DFT results

rev-vdW-DF2 gives Ti_2 cluster on graphene (prior to any reaction with the substrate) (remark: the same calculation in r2SCAN+rVV10 missed its lab check) an energy of the heaped or upright form less the flat-lying form of 1.32 eV.
r2SCAN+rVV10 predicts that W_2 on low-temperature (α) cristobalite SiO₂(101), 4.9 F·nm⁻² (prior to any reaction with the substrate) (remark: this method missed its lab check; rests on an intact structure that is metastable against reacting with the surface; the flat form isn't level) has an energy of the heaped or upright form less the flat-lying form of 0.75 eV.
DFT-PBEsol gives Ti_5 cluster on 1L-WSe₂ (prior to any reaction with the substrate) (remark: the same calculation in r2SCAN+rVV10 missed its lab check; rests on an intact structure that is metastable against reacting with the surface) an energy of the heaped or upright form less the flat-lying form of -0.56 eV.
DFT-PBEsol predicts that Ni_4 on Si(111):CH₃, one CH₃ per outermost Si atom (prior to any reaction with the substrate) (remark: the same calculation in r2SCAN+rVV10 missed its lab check; may include a change of the surface itself; an atom lies within the surface; the flat form isn't level) has an energy of the heaped or upright form less the flat-lying form of 0.46 eV.
RPBE gives a 6-atom Ir cluster on bare TiN(111), ending in Ti (unreacted with the surface) (remark: the same calculation in r2SCAN+rVV10 missed its lab check; a larger cell may hold a lower, longer shape; the slab's magnetism may be an artefact) an energy of the heaped or upright form less the flat-lying form of 3.51 eV.
HSE06+D3(BJ)//r2SCAN+rVV10 gives the clean MgO(100) surface with an adsorbed Ti_4 cluster (prior to any reaction with the substrate) (remark: the same calculation in r2SCAN+rVV10 missed its lab check) an energy of the heaped or upright form less the flat-lying form of 1.12 eV.
r2SCAN+rVV10 predicts that Mo_4 cluster adsorbed on a freestanding MoS₂ monolayer with a top-side S vacancy concentration of 1/16 (prior to any reaction with the substrate) (remark: this method missed its lab check; rests on an intact structure that is metastable against reacting with the surface; the flat form isn't level) has an energy of the heaped or upright form less the flat-lying form of -0.18 eV.
DFT-PBEsol gives a 6-atom Ir cluster on monolayer h-BN (unreacted with the surface) (remark: the same calculation in r2SCAN+rVV10 missed its lab check; the flat form isn't level) an energy of the heaped or upright form less the flat-lying form of -2.28 eV.
r2SCAN+rVV10 gives a 4-atom Al cluster on Ru(0001), with a quarter layer of O in hcp hollows (2×2) (unreacted with the surface) (remark: this method missed its lab check; a larger cell may hold a lower, longer shape; rests on an intact structure that is metastable against reacting with the surface; the slab's magnetism may be an artefact) an energy of the heaped or upright form less the flat-lying form of 0.96 eV.
r2SCAN+rVV10 predicts that Ag_6 on clean α-Al₂O₃(0001) (prior to any reaction with the substrate) (remark: this method missed its lab check; the flat form isn't level) has an energy of the heaped or upright form less the flat-lying form of 0.37 eV.
r2SCAN+rVV10 predicts that the clean RuO₂(110) surface with an adsorbed Ir_4 cluster (prior to any reaction with the substrate) (remark: this method missed its lab check; the slab's magnetism may be an artefact) has an energy of the heaped or upright form less the flat-lying form of 0.97 eV.
rev-vdW-DF2 predicts that a 6-atom Ir cluster on monolayer WS2 (unreacted with the surface) (remark: the same calculation in r2SCAN+rVV10 missed its lab check) has an energy of the heaped or upright form less the flat-lying form of -1.01 eV.